Simulation summary

* amorphous indium gallium zinc oxide with an atomic ratio of In:Ga:Zn = 2:1:3, O atom (neighbours Ga at 1.85 Å (which has 4 O), Zn at 2.08 Å (4 O), Zn at 2.15 Å (4 O), In at 2.17 Å (6 O); 2.29 Å from the defect) at an O vacancy holding one H (charge +1; as H on metal; the missing O was bonded to 1 Ga and 2 Zn; nearest metals Ga at 1.8 Å, Zn at 1.9 Å, Zn at 2.1 Å, Zn at 2.9 Å and Ga at 3.3 Å): LAK on r²SCAN geometries (remark: such values missed their lab check; a learned potential made the glass; the sign means little, as η is near 1) quadrupole coupling C_Q of ¹⁷O 2.83 MHz, field-gradient asymmetry η 0.97
* amorphous In-Ga oxide (In:Ga = 1:2), O atom (bonded to 1 In and 2 Ga at 1.85 to 2.11 Å) (the lower in coupling of 2 such), defect-free, quenched sample 5: r²SCAN with semicore states (remark: such values missed their lab check; a learned potential made the glass) quadrupole coupling C_Q of ¹⁷O 5.50 MHz
* indium gallium oxide (amorphous, 2 In per 1 Ga), O atom (bonded to 2 In and 1 Ga; 3.89 Å from the defect) at an O vacancy holding one H (charge -1; as H on metal; the missing O was bonded to 2 In and 2 Ga; nearest metals In at 1.9 Å, Ga at 2.1 Å, In at 2.2 Å, Ga at 2.3 Å and Ga at 3.4 Å): LAK on r²SCAN geometries (remark: such values missed their lab check; a learned potential made the glass; it may ionize in a larger cell; metals trap two of the electrons, and in HSE06 such forms are almost never as stable as charge +1; includes a lasting rearrangement of the glass) quadrupole coupling C_Q of ¹⁷O -3.29 MHz
* In₂O₃ in the amorphous state, O atom (bonded to 4 In; 2.85 Å from the defect) at interstitial H (charge -1; as a hydroxyl; nearest metals In at 2.4 Å, In at 2.5 Å, In at 2.7 Å, In at 2.9 Å and In at 2.9 Å): HSE06 on r²SCAN geometries (remark: such values missed their lab check; a learned potential made the glass; it may ionize in a larger cell; metals trap two of the electrons, and in HSE06 such forms are almost never as stable as charge +1; includes a lasting rearrangement of the glass) quadrupole coupling C_Q of ¹⁷O 2.44 MHz
* amorphous indium gallium zinc oxide with an atomic ratio of In:Ga:Zn = 3:1:1, O atom (neighbours Zn at 1.84 Å (which has 3 O), Zn at 1.89 Å (4 O), In at 2.07 Å (5 O); 2.65 Å from the defect) at an O vacancy (charge 0; the missing O was bonded to 3 In and 1 Zn; nearest metals In at 1.8 Å, In at 2.1 Å, Zn at 2.4 Å, In at 2.4 Å and Ga at 2.9 Å): r2SCAN (remark: such values missed their lab check; a learned potential made the glass) quadrupole coupling C_Q of ¹⁷O 5.14 MHz, field-gradient asymmetry η 0.13
* gallium zinc oxide (amorphous, 2 Ga per 1 Zn), O atom (bonded to 1 Ga and 2 Zn; 2.94 Å from the defect) at an O vacancy with one H 2.8 Å away (charge -1; as H on metal; the missing O was bonded to 2 Ga and 1 Zn; the metals nearest to the vacant site are Ga at 1.5 Å, Ga at 1.5 Å, Zn at 2.6 Å, Ga at 3.5 Å and Zn at 3.5 Å): r2SCAN (remark: such values missed their lab check; a learned potential made the glass; metals trap two of the electrons) quadrupole coupling C_Q of ¹⁷O 4.66 MHz, field-gradient asymmetry η 0.76
* amorphous In-Zn oxide (In:Zn = 1:5), O atom (bonded to 1 In and 3 Zn; 3.82 Å from the defect) at interstitial H (charge -1; as a hydroxyl; nearest metals Zn at 2.4 Å, Zn at 2.4 Å, In at 2.6 Å, Zn at 2.7 Å and In at 2.9 Å): r2SCAN (remark: such values missed their lab check; a learned potential made the glass; it may ionize in a larger cell; metals trap two of the electrons, and in HSE06 such forms are almost never as stable as charge +1) quadrupole coupling C_Q of ¹⁷O -2.05 MHz, field-gradient asymmetry η 0.20
* amorphous Ga-Zn oxide (Ga:Zn = 1:1), O atom (bonded to 2 Ga and 1 Zn; 3.26 Å from the defect) at an O vacancy (charge 0; the missing O was bonded to 2 Ga and 1 Zn; nearest metals Ga at 1.4 Å, Zn at 1.9 Å, Ga at 2.0 Å, Ga at 3.3 Å and Ga at 3.4 Å): LAK on r²SCAN geometries (remark: such values missed their lab check; a learned potential made the glass) quadrupole coupling C_Q of ¹⁷O 4.69 MHz
* amorphous indium gallium zinc oxide with an atomic ratio of In:Ga:Zn = 1:4:1, O atom (bonded to 1 In and 2 Ga at 1.85 to 2.21 Å), defect-free, quenched sample 7: r²SCAN with semicore states (remark: such values missed their lab check; a learned potential made the glass) quadrupole coupling C_Q of ¹⁷O 5.38 MHz
* amorphous indium gallium zinc oxide with an atomic ratio of In:Ga:Zn = 4:1:1, O atom (bonded to 3 In and 1 Zn; 2.56 Å from the defect) at an O vacancy with one H 4.1 Å away (charge -1; as H on metal; the missing O was bonded to 3 In and 1 Ga; the metals nearest to the vacant site are In at 1.6 Å, In at 1.7 Å, In at 2.5 Å, In at 3.3 Å and In at 3.4 Å): HSE06 on r²SCAN geometries (remark: such values missed their lab check; a learned potential made the glass; it may ionize in a larger cell; metals trap two of the electrons, and in HSE06 such forms are almost never as stable as charge +1) quadrupole coupling C_Q of ¹⁷O -4.40 MHz
* amorphous indium gallium zinc oxide with an atomic ratio of In:Ga:Zn = 2:1:2, O atom (bonded to 2 In and 2 Zn at 2.02 to 2.56 Å), defect-free, quenched sample 6: r²SCAN with semicore states (remark: such values missed their lab check; a learned potential made the glass) quadrupole coupling C_Q of ¹⁷O 4.01 MHz
* amorphous indium gallium zinc oxide with an atomic ratio of In:Ga:Zn = 5:1:3, O atom (bonded to 2 Ga and 2 Zn at 1.88 to 2.04 Å), defect-free, quenched sample 6: r²SCAN with semicore states (remark: such values missed their lab check; a learned potential made the glass) quadrupole coupling C_Q of ¹⁷O 1.68 MHz